Computed values

Ba3RuP3 [No. 1]; r2SCAN meta-GGA; V/N: 28.1 A^3/atom